Relaxed structures from a DFT study of these cases:
- an O vacancy with 2 N in place of 2 O beside it near the interface of amorphous Al2O3 on ZnO(11-20)
- an O vacancy near the interface of amorphous Al2O3 on ZnO(11-20)

They can include metastable forms and reference structures, such as a clean host or a free molecule. Learned potentials proposed many of the starting structures, and made any amorphous part.

A periodic cell (Al50N2O136Zn64, charge +1, net moment 1 μB), relaxed in r2SCAN:
252
Lattice="11.2082 0 0 0 10.4233 0 0 0 24.4161" pbc="T T T"
Zn 7.512 2.719 0.278
O 3.925 7.181 0.535
O 9.701 1.742 0.616
O 7.575 10.074 0.593
Zn 9.568 10.214 0.596
O 7.553 4.64 0.699
Zn 3.82 5.184 0.65
Zn 1.872 2.639 0.827
O 1.872 4.631 0.784
Zn 1.977 7.927 0.781
Zn 7.648 7.953 0.834
O 1.988 9.83 0.79
Zn 3.733 0.08 0.941
O 3.78 2.086 0.869
O 9.479 7.293 0.867
Zn 9.309 5.268 0.978
O 6.741 2.106 2.183
Zn 6.748 0.149 2.302
Zn 10.369 2.543 2.264
O 4.747 4.667 2.3
Zn 6.65 5.232 2.26
Zn 4.84 7.826 2.257
O 4.897 9.816 2.32
O 10.405 9.783 2.337
O 1.056 1.979 2.421
Zn 4.899 2.703 2.4
O 10.43 4.536 2.386
O 6.694 7.224 2.368
Zn 10.502 7.832 2.442
Zn 1.048 10.417 2.352
Zn 1.054 5.248 2.495
O 1.144 7.197 2.452
Zn 7.641 2.648 3.841
Zn 3.942 0.001 3.947
Zn 9.505 0.007 3.942
O 9.495 1.981 3.931
O 7.613 4.617 3.918
O 3.944 7.224 3.917
O 7.643 9.81 3.885
O 3.941 1.984 3.958
Zn 2.066 2.59 3.993
O 2.061 4.567 4.016
Zn 3.906 5.25 3.97
Zn 9.485 5.19 4.004
O 9.514 7.167 4.01
Zn 7.653 7.826 3.962
Zn 2.084 7.858 4.028
O 2.071 9.825 3.966
Zn 6.752 0.001 5.525
O 6.749 1.979 5.497
Zn 10.482 2.591 5.511
Zn 4.886 7.81 5.547
O 4.893 9.784 5.538
O 10.485 9.774 5.529
O 1.139 1.97 5.621
Zn 4.886 2.61 5.561
O 4.865 4.587 5.565
O 10.481 4.564 5.582
Zn 1.136 5.196 5.633
Zn 6.735 5.21 5.555
O 1.152 7.173 5.631
O 6.747 7.185 5.593
Zn 10.491 7.798 5.586
Zn 1.135 10.418 5.575
O 9.572 1.942 7.147
Zn 7.708 2.572 7.098
O 7.708 9.77 7.125
Zn 3.967 10.404 7.142
Zn 9.57 10.389 7.148
O 3.971 1.958 7.182
Zn 2.106 2.581 7.219
O 7.698 4.548 7.153
O 2.102 4.555 7.228
Zn 3.961 5.193 7.197
Zn 9.563 5.177 7.205
O 3.98 7.168 7.19
O 9.573 7.151 7.214
Zn 2.114 7.797 7.222
Zn 7.714 7.797 7.179
O 2.106 9.771 7.165
O 6.797 1.923 8.742
Zn 10.556 2.569 8.707
O 10.541 9.728 8.735
O 4.939 9.755 8.727
Zn 4.939 2.579 8.768
O 10.534 4.536 8.803
O 4.918 4.554 8.813
Zn 6.782 5.17 8.766
O 6.808 7.142 8.825
Zn 4.945 7.786 8.785
Zn 10.566 7.755 8.783
Zn 1.179 10.399 8.772
Zn 6.801 10.366 8.761
O 1.21 1.954 8.883
Zn 1.196 5.152 8.862
O 1.22 7.133 8.866
O 9.628 1.894 10.327
Zn 7.788 2.556 10.272
O 2.155 9.724 10.325
O 7.776 9.678 10.323
Zn 9.608 10.342 10.336
Zn 3.995 10.409 10.299
O 4.04 1.963 10.4
O 7.742 4.55 10.359
Zn 4.021 5.167 10.436
O 4.085 7.141 10.443
O 9.673 7.073 10.43
Zn 7.809 7.671 10.391
Zn 2.218 7.761 10.424
Zn 2.179 2.567 10.499
O 2.151 4.549 10.478
Zn 9.629 5.086 10.46
Zn 10.774 2.379 11.815
O 4.939 9.764 11.882
O 10.634 9.795 11.937
O 6.802 2.414 12.024
O 10.65 4.387 12.003
Zn 10.633 7.686 11.982
Zn 1.349 10.301 12.019
Zn 4.815 2.547 12.104
O 4.925 4.598 12.145
Zn 6.897 4.586 12.147
Zn 4.94 7.693 12.125
Zn 6.84 9.693 12.054
O 1.389 1.823 12.207
Zn 1.275 5.104 12.18
O 1.328 7.158 12.165
O 6.948 7.616 12.268
O 2.689 9.444 13.209
O 8.112 0.046 13.265
Al 7.763 1.784 13.323
O 9.423 2.337 13.289
N 8.297 5.257 13.267
O 3.757 6.819 13.444
O 3.79 1.622 13.457
O 2.461 4.17 13.478
Al 9.716 9.725 13.509
Al 4.208 10.323 13.463
Al 8.018 7.07 13.623
Al 2.269 7.799 13.576
Al 9.932 4.404 13.704
Al 3.997 5.057 13.656
N 9.676 7.895 13.708
Al 2.18 2.319 13.957
O 0.133 5.536 14.317
O 0.509 2.939 14.428
O 5.539 9.843 14.431
O 10.803 0.243 14.545
Al 10.309 1.996 14.846
O 6.897 1.824 14.854
O 4.967 4.206 14.872
Al 10.859 7.122 14.92
O 1.111 8.206 14.936
O 9.421 3.741 15.266
Al 1.305 4.441 15.289
O 7.444 7.255 15.267
Al 6.832 0.026 15.385
O 2.177 0.634 15.49
Al 0.856 9.923 15.625
O 2.786 5.581 15.696
O 2.48 3.066 15.831
Al 6.148 3.107 15.899
O 8.478 9.753 15.861
Al 3.813 4.156 16.291
O 4.88 7.676 16.341
O 6.814 4.816 16.435
Al 6.265 6.524 16.425
O 10.133 6.967 16.498
O 10.042 1.764 16.596
Al 8.606 7.929 16.574
Al 3.076 1.514 16.818
O 0.317 4.503 16.838
O 4.627 2.609 16.868
Al 10.024 3.55 16.872
Al 3.429 6.738 17.03
O 6.243 10.398 17.062
Al 9.465 0.145 17.195
O 11.146 9.797 17.174
O 7.19 2.546 17.328
O 4.53 5.361 17.524
Al 4.972 9.085 17.642
O 1.723 6.839 17.721
O 7.276 7.213 17.736
O 3.737 10.38 17.687
Al 7.425 4.175 17.926
Al 0.182 5.952 17.987
O 9.07 8.875 18.12
O 9.147 4.368 18.19
Al 6.911 1.115 18.29
O 2.118 1.616 18.417
O 3.877 7.871 18.509
O 8.601 0.77 18.676
Al 10.915 8.981 18.813
O 2.782 4.143 18.931
Al 7.627 8.349 19.039
Al 2.731 0.099 19.14
Al 4.501 4.506 19.097
Al 1.311 3.049 19.16
O 10.701 7.211 19.159
Al 2.303 7.669 19.181
O 6.117 9.27 19.214
O 6.272 4.153 19.262
O 1.519 9.229 19.298
O 10.834 2.369 19.36
O 0.356 4.718 19.369
Al 9.954 3.941 19.793
O 6.213 1.51 19.981
Al 9.654 1.257 20.133
O 10.353 9.947 20.237
O 8.617 2.778 20.349
O 2.147 6.624 20.507
Al 6.949 3.127 20.605
O 8.118 7.704 20.576
O 3.832 10.322 20.628
Al 5.639 10.32 20.558
Al 2.341 4.805 20.727
Al 9.787 6.922 20.677
O 4.202 4.737 20.833
O 1.73 3.052 20.916
O 9.462 5.206 20.962
O 11.01 7.591 21.797
O 6.86 4.396 21.855
O 6.622 9.667 21.875
O 10.14 1.203 22
Al 10.861 9.948 21.979
O 1.355 0.179 22.07
Al 5.276 5.095 22.169
O 5.438 6.854 22.183
Al 1.582 7.084 22.171
Al 7.083 7.777 22.185
Al 1.629 1.978 22.25
Al 3.096 10.116 22.349
O 1.844 5.269 22.41
O 2.907 8.275 22.542
Al 8.632 4.938 22.576
O 3.29 1.588 22.735
O 8.454 6.779 22.851
O 8.749 3.278 23.137
Al 10.113 2.285 23.406
Al 4.551 7.938 23.429
O 10.154 9.218 23.448
O 0.668 2.805 23.534
O 4.612 4.177 23.546
O 6.109 1.583 23.637
O 10.29 5.299 23.628
Al 10.22 7.357 23.577
O 4.495 9.821 23.564
Al 6.349 10.174 23.638
Al 4.54 2.401 23.694
Al 0.836 5.059 23.804
O 0.861 6.978 23.943
O 6.364 8.263 23.854

A periodic cell (Al50N2O136Zn64, charge +1, net moment 1 μB), relaxed in r2SCAN:
252
Lattice="11.2082 0 0 0 10.4233 0 0 0 24.4161" pbc="T T T"
Zn 7.51 2.715 0.266
O 3.919 7.178 0.54
O 9.696 1.746 0.606
Zn 3.818 5.177 0.635
O 7.565 10.074 0.593
Zn 9.557 10.218 0.607
O 7.55 4.636 0.695
Zn 1.861 2.635 0.803
O 1.862 4.635 0.77
Zn 1.974 7.93 0.783
Zn 7.637 7.955 0.837
O 1.985 9.831 0.803
Zn 3.732 0.083 0.941
O 3.774 2.089 0.858
O 9.473 7.303 0.881
Zn 9.303 5.273 0.985
O 6.733 2.106 2.186
Zn 6.739 0.149 2.302
Zn 10.36 2.544 2.259
O 4.739 4.666 2.293
Zn 6.643 5.23 2.255
Zn 4.832 7.826 2.26
O 4.888 9.816 2.331
Zn 1.041 0 2.358
O 1.05 1.986 2.409
Zn 4.889 2.701 2.391
O 10.422 4.538 2.393
O 6.687 7.223 2.375
O 10.396 9.79 2.351
Zn 1.049 5.247 2.485
O 1.136 7.198 2.454
Zn 10.495 7.839 2.458
Zn 7.631 2.65 3.841
O 9.487 1.985 3.931
O 7.603 4.62 3.921
O 3.935 7.227 3.925
O 7.631 9.812 3.894
Zn 3.931 0.003 3.954
Zn 9.495 0.01 3.957
O 3.931 1.986 3.955
Zn 2.056 2.593 3.983
O 2.052 4.571 4.012
Zn 9.475 5.195 4.008
Zn 3.898 5.252 3.963
O 9.505 7.172 4.028
Zn 7.641 7.828 3.97
Zn 2.073 7.861 4.031
O 2.058 9.828 3.978
Zn 6.74 0.003 5.534
O 6.739 1.982 5.502
Zn 10.469 2.594 5.514
O 1.127 1.975 5.613
Zn 4.876 2.613 5.558
O 4.856 4.591 5.562
O 10.469 4.57 5.591
Zn 1.124 5.203 5.624
Zn 6.726 5.214 5.557
O 1.138 7.18 5.639
O 6.737 7.19 5.61
Zn 4.875 7.815 5.554
Zn 10.475 7.803 5.609
O 4.879 9.789 5.552
O 10.467 9.78 5.554
Zn 1.12 10.422 5.585
Zn 7.696 2.577 7.102
O 7.691 9.774 7.141
O 9.56 1.946 7.152
O 3.96 1.965 7.182
Zn 2.094 2.589 7.205
O 2.091 4.564 7.22
O 7.686 4.554 7.162
Zn 3.951 5.2 7.191
Zn 9.551 5.184 7.212
O 3.966 7.177 7.202
O 9.56 7.16 7.246
Zn 2.098 7.805 7.231
Zn 7.697 7.802 7.2
O 2.087 9.78 7.183
Zn 3.951 10.41 7.155
Zn 9.555 10.392 7.178
Zn 10.54 2.572 8.713
O 6.79 1.928 8.752
Zn 4.932 2.584 8.765
O 10.522 4.543 8.812
O 4.91 4.56 8.806
Zn 1.182 5.169 8.846
Zn 6.773 5.176 8.776
Zn 4.928 7.797 8.797
Zn 10.543 7.767 8.822
O 10.516 9.739 8.78
O 4.916 9.767 8.751
Zn 1.158 10.404 8.79
Zn 6.784 10.369 8.778
O 1.196 1.962 8.869
O 1.2 7.149 8.88
O 6.793 7.148 8.856
O 9.614 1.889 10.335
Zn 7.78 2.569 10.277
O 7.755 9.668 10.337
Zn 3.969 10.414 10.328
O 4.04 1.972 10.405
O 7.746 4.565 10.37
Zn 4.01 5.181 10.422
Zn 7.792 7.668 10.428
Zn 2.192 7.778 10.441
O 2.122 9.741 10.359
Zn 9.59 10.333 10.401
Zn 2.182 2.589 10.459
O 2.138 4.569 10.457
Zn 9.63 5.103 10.468
O 9.662 7.09 10.491
O 4.062 7.158 10.458
Zn 10.758 2.401 11.806
O 4.924 9.764 11.909
O 6.816 2.44 12.044
O 10.632 4.404 12.022
O 10.589 9.775 12.024
Zn 4.833 2.561 12.1
O 4.959 4.625 12.105
Zn 4.939 7.701 12.13
Zn 10.593 7.716 12.059
Zn 6.823 9.705 12.066
Zn 1.302 10.31 12.061
O 1.378 1.848 12.159
Zn 6.923 4.603 12.163
Zn 1.258 5.128 12.163
O 1.299 7.171 12.196
O 6.947 7.615 12.344
O 8.108 0.072 13.23
O 2.67 9.453 13.22
Al 7.785 1.807 13.337
O 9.454 2.341 13.318
N 8.292 5.25 13.343
O 3.765 1.625 13.431
O 2.509 4.187 13.366
O 3.765 6.826 13.458
Al 4.185 10.332 13.493
Al 4.029 5.061 13.612
Al 2.281 7.804 13.582
Al 9.676 9.741 13.641
Al 9.935 4.373 13.738
Al 7.984 7.053 13.717
Al 2.198 2.438 13.81
N 9.653 7.888 13.849
O 0.16 5.476 14.346
O 0.547 2.932 14.411
O 5.53 9.882 14.462
O 10.887 0.24 14.567
O 4.955 4.186 14.825
O 6.945 1.844 14.881
Al 10.358 1.989 14.881
Al 10.938 7.061 14.929
O 1.143 8.167 14.96
O 9.472 3.706 15.309
Al 6.839 0.067 15.387
Al 1.273 4.382 15.393
O 7.447 7.292 15.408
O 2.267 0.441 15.679
O 2.748 5.535 15.715
O 8.574 9.823 15.69
Al 0.875 9.87 15.684
O 2.507 3.007 15.785
Al 6.231 3.131 15.944
Al 3.835 4.117 16.24
O 6.843 4.808 16.289
Al 8.798 8.014 16.332
O 4.926 7.68 16.361
Al 6.233 6.46 16.499
O 10.21 6.916 16.504
O 10.047 1.709 16.612
Al 3.134 1.482 16.84
O 4.675 2.601 16.852
O 0.299 4.405 16.926
Al 9.94 3.48 16.963
Al 3.412 6.711 17.019
O 6.344 0.023 17.082
Al 9.41 0.108 17.193
O 11.04 9.687 17.197
O 7.297 2.719 17.396
O 4.548 5.338 17.472
O 1.688 6.825 17.723
Al 4.989 9.081 17.656
O 3.865 0.01 17.794
O 8.715 8.738 17.929
Al 7.395 4.555 17.961
Al 0.127 5.948 17.99
O 7.1 6.543 18.082
O 9.167 4.479 18.228
Al 6.985 1.236 18.262
O 2.14 1.612 18.426
O 3.852 7.845 18.457
O 8.637 0.738 18.672
O 2.762 4.163 18.882
Al 11.037 8.998 18.87
Al 7.504 8.021 18.984
Al 1.308 3.062 19.112
Al 4.479 4.515 19.084
O 10.652 7.269 19.144
Al 2.795 0.133 19.183
Al 2.311 7.658 19.162
O 6.083 9.083 19.185
O 10.815 2.417 19.282
O 6.221 4.133 19.265
O 1.581 9.249 19.286
O 0.379 4.77 19.442
Al 9.953 3.98 19.811
O 6.259 1.461 19.947
Al 9.671 1.277 20.106
O 10.37 9.956 20.205
O 8.633 2.786 20.346
O 2.132 6.659 20.509
Al 5.694 10.247 20.486
Al 6.952 3.122 20.565
O 8.111 7.683 20.582
O 3.881 10.304 20.646
Al 2.263 4.824 20.684
Al 9.776 6.948 20.686
O 4.143 4.763 20.814
O 1.715 3.037 20.88
O 9.463 5.231 20.986
O 6.845 4.383 21.836
O 11.006 7.645 21.789
O 6.625 9.645 21.864
O 1.367 0.164 22.041
O 10.16 1.202 21.971
Al 10.866 9.932 21.971
Al 5.252 5.088 22.132
Al 1.627 1.972 22.224
O 5.436 6.846 22.183
Al 1.577 7.101 22.172
Al 7.079 7.773 22.183
Al 3.117 10.116 22.346
O 1.79 5.276 22.381
Al 8.617 4.942 22.584
O 2.91 8.276 22.553
O 3.286 1.587 22.723
O 8.451 6.79 22.869
O 8.753 3.278 23.128
Al 10.114 2.278 23.39
Al 4.552 7.933 23.432
O 0.669 2.786 23.518
O 4.599 4.176 23.525
O 10.147 9.235 23.455
O 6.108 1.581 23.636
O 10.279 5.308 23.642
Al 10.206 7.372 23.59
O 4.496 9.821 23.576
Al 6.345 10.172 23.625
Al 4.537 2.4 23.681
Al 0.822 5.076 23.799
O 0.851 6.992 23.938
O 6.359 8.26 23.854

A periodic cell (Al50N2O136Zn64), relaxed in r2SCAN:
252
Lattice="11.2082 0 0 0 10.4233 0 0 0 24.4161" pbc="T T T"
Zn 7.512 2.727 0.28
O 3.929 7.187 0.535
O 9.701 1.746 0.622
Zn 3.821 5.19 0.649
O 7.574 10.079 0.592
Zn 9.568 10.216 0.597
O 7.547 4.649 0.699
Zn 1.87 2.645 0.829
O 1.871 4.64 0.789
Zn 1.98 7.936 0.784
Zn 7.649 7.957 0.833
O 1.986 9.838 0.797
Zn 3.732 0.088 0.94
O 3.781 2.095 0.867
O 9.481 7.298 0.864
Zn 9.306 5.271 0.977
O 6.738 2.116 2.18
Zn 6.745 0.159 2.302
Zn 10.364 2.553 2.274
O 4.74 4.677 2.302
Zn 6.644 5.243 2.261
Zn 4.837 7.838 2.263
O 4.893 9.828 2.323
O 10.399 9.791 2.341
Zn 1.043 0.004 2.359
O 1.052 1.99 2.423
Zn 4.895 2.713 2.404
O 10.419 4.548 2.396
O 6.691 7.236 2.366
Zn 10.496 7.84 2.449
Zn 1.043 5.259 2.501
O 1.141 7.208 2.451
Zn 7.634 2.659 3.846
O 9.489 1.995 3.938
O 7.602 4.628 3.911
O 3.935 7.237 3.915
O 7.635 9.822 3.884
Zn 3.933 0.015 3.954
Zn 9.498 0.019 3.952
O 3.931 1.997 3.954
Zn 2.056 2.604 4.003
O 2.043 4.582 4.025
Zn 9.474 5.199 4.03
Zn 3.889 5.263 3.973
O 9.507 7.178 4.011
Zn 7.646 7.839 3.969
Zn 2.074 7.87 4.036
O 2.061 9.838 3.97
Zn 6.743 0.01 5.533
O 6.735 1.988 5.489
Zn 10.466 2.607 5.535
O 4.881 9.797 5.54
O 10.471 9.787 5.534
Zn 1.121 0.007 5.586
O 1.125 1.982 5.618
Zn 4.874 2.622 5.569
O 4.843 4.6 5.561
O 10.457 4.58 5.611
Zn 1.111 5.21 5.65
Zn 6.715 5.223 5.55
O 1.14 7.188 5.629
O 6.734 7.199 5.591
Zn 4.874 7.823 5.557
Zn 10.476 7.809 5.603
Zn 7.696 2.582 7.103
O 7.685 4.555 7.12
O 7.701 9.773 7.119
O 3.946 1.969 7.173
O 9.565 1.959 7.163
Zn 2.08 2.595 7.233
O 2.059 4.568 7.244
Zn 3.919 5.201 7.199
O 3.963 7.178 7.186
O 9.562 7.154 7.214
Zn 2.095 7.807 7.237
Zn 7.706 7.799 7.192
O 2.09 9.783 7.169
Zn 3.95 10.415 7.153
Zn 9.561 10.406 7.169
Zn 9.551 5.174 7.278
O 6.772 1.903 8.713
Zn 6.766 5.172 8.742
O 10.531 9.718 8.732
O 4.917 9.753 8.728
Zn 4.931 2.587 8.763
Zn 10.52 2.625 8.752
O 4.895 4.56 8.783
O 6.798 7.149 8.828
Zn 10.548 7.739 8.803
Zn 4.933 7.784 8.792
Zn 1.156 10.412 8.783
Zn 6.783 10.356 8.764
O 1.18 1.968 8.882
O 10.469 4.579 8.906
Zn 1.134 5.151 8.901
O 1.212 7.135 8.866
O 9.612 1.861 10.322
Zn 7.773 2.528 10.262
O 7.681 4.482 10.282
O 2.134 9.722 10.325
O 7.756 9.683 10.322
Zn 9.597 10.32 10.342
Zn 3.975 10.409 10.311
O 4.031 1.962 10.384
Zn 4.039 5.17 10.433
O 4.08 7.147 10.448
O 9.663 7.108 10.441
Zn 7.786 7.661 10.428
Zn 2.207 7.757 10.43
Zn 2.172 2.576 10.493
O 2.174 4.554 10.462
Zn 9.492 5.122 10.709
Zn 10.772 2.339 11.815
O 4.922 9.783 11.893
O 6.798 2.337 12.005
O 10.746 4.3 12.013
Zn 10.609 7.688 12.016
O 10.594 9.813 11.966
Zn 1.318 10.283 12.028
Zn 4.837 2.532 12.084
O 4.937 4.582 12.131
Zn 4.947 7.707 12.133
Zn 6.829 9.714 12.054
O 1.411 1.804 12.187
Zn 6.916 4.613 12.156
Zn 1.297 5.101 12.17
O 1.324 7.159 12.165
O 6.929 7.675 12.279
N 8.408 5.34 13.009
O 2.674 9.438 13.206
Al 7.759 1.768 13.326
O 9.436 2.21 13.27
O 8.042 -0.001 13.371
O 3.801 1.626 13.449
O 3.763 6.812 13.437
O 2.486 4.167 13.469
Al 4.188 10.323 13.48
Al 9.882 4.505 13.648
Al 4.021 5.051 13.642
Al 8.058 7.008 13.571
Al 2.274 7.789 13.576
Al 9.698 9.733 13.566
N 9.7 7.911 13.754
Al 2.201 2.335 13.9
O 0.154 5.537 14.311
O 0.567 2.895 14.437
O 5.494 9.838 14.471
O 10.842 0.232 14.564
Al 10.335 2.003 14.817
O 6.893 1.824 14.854
O 4.977 4.201 14.868
Al 10.888 7.118 14.928
O 1.146 8.189 14.96
O 9.466 3.728 15.196
O 7.487 7.265 15.238
Al 6.867 0 15.327
Al 1.314 4.418 15.274
O 2.242 0.576 15.533
Al 0.891 9.912 15.632
O 2.796 5.574 15.687
O 2.502 3.055 15.844
Al 6.158 3.108 15.886
O 8.525 9.748 15.86
Al 3.825 4.153 16.282
O 4.907 7.654 16.335
O 6.818 4.821 16.431
Al 6.318 6.54 16.378
O 10.172 6.951 16.518
Al 8.644 7.934 16.545
O 10.044 1.776 16.579
Al 3.104 1.513 16.82
Al 10.02 3.563 16.821
O 0.323 4.497 16.824
O 4.65 2.615 16.881
Al 3.445 6.725 17.017
O 6.293 10.372 17.035
Al 9.495 0.156 17.182
O 11.173 9.805 17.184
O 7.206 2.55 17.32
O 4.513 5.34 17.535
Al 5.001 9.082 17.617
O 1.737 6.827 17.717
O 7.31 7.211 17.714
O 3.796 10.399 17.718
Al 7.426 4.178 17.917
Al 0.18 5.957 17.956
O 9.099 8.872 18.117
O 9.153 4.361 18.167
Al 6.93 1.106 18.258
O 2.135 1.609 18.428
O 3.885 7.878 18.488
O 8.618 0.769 18.668
Al 10.928 8.983 18.811
O 2.78 4.132 18.956
Al 7.651 8.344 19.018
Al 2.754 0.093 19.138
Al 4.502 4.486 19.092
Al 1.315 3.042 19.158
O 10.724 7.213 19.162
Al 2.316 7.661 19.167
O 6.138 9.257 19.204
O 6.279 4.151 19.259
O 1.538 9.225 19.303
O 10.846 2.36 19.371
O 0.356 4.717 19.351
Al 9.963 3.937 19.771
O 6.229 1.502 19.962
Al 9.661 1.254 20.127
O 10.365 9.946 20.241
O 8.627 2.777 20.348
O 2.165 6.623 20.505
Al 5.655 10.314 20.537
Al 6.956 3.12 20.589
O 8.13 7.701 20.566
O 3.85 10.318 20.635
Al 2.349 4.8 20.724
Al 9.802 6.919 20.665
O 4.213 4.725 20.835
O 1.72 3.055 20.927
O 9.47 5.203 20.951
O 6.869 4.386 21.849
O 11.016 7.585 21.799
O 6.628 9.668 21.87
O 10.142 1.201 22.007
Al 10.867 9.95 21.98
O 1.363 0.175 22.077
Al 5.287 5.091 22.164
O 5.447 6.85 22.181
Al 1.593 7.087 22.163
Al 7.093 7.778 22.173
Al 1.632 1.975 22.253
Al 3.108 10.117 22.344
O 1.852 5.273 22.412
O 2.917 8.276 22.542
Al 8.639 4.936 22.561
O 3.296 1.591 22.733
O 8.457 6.775 22.846
O 8.759 3.286 23.146
Al 10.118 2.284 23.412
Al 4.56 7.939 23.427
O 10.157 9.219 23.448
O 0.674 2.795 23.543
O 4.62 4.182 23.547
O 6.112 1.586 23.635
O 10.298 5.305 23.629
Al 10.224 7.357 23.573
O 4.5 9.823 23.569
Al 6.353 10.177 23.632
Al 4.543 2.405 23.693
Al 0.843 5.076 23.807
O 6.373 8.264 23.846
O 0.87 6.986 23.941
